DFT results

| compound | symmetry | functional | remark | formation energy per atom [eV atom⁻¹] |
|---|---|---|---|---|
| LiAgCS3 | Cc | MACE-MPA-0 (machine-learned potential) | - | -0.22 |
| AgInPCl | P-6m2 | revPBE | doubtful: it includes the strain energy of another functional's geometry | 0.02 |
| Ta2WCN2 | Amm2 | PET-MAD-S 1.6 (machine-learned potential) | - | -0.78 |
| GaAlS3 | R-3 | SevenNet-l3i5 (machine-learned potential) | - | -0.75 |
| CdZnO₂ | P3m1 | PBE | - | -1.18 |
| W2TiGeSi5 | I4mm | RPBE | doubtful: it includes the strain energy of another functional's geometry | -0.28 |
| Al₃PAs₂ | P3m1 | LDA | - | -0.54 |
| HfGeTi2O8 | Pmm2 | PBE | doubtful: it includes the strain energy of another functional's geometry | -2.65 |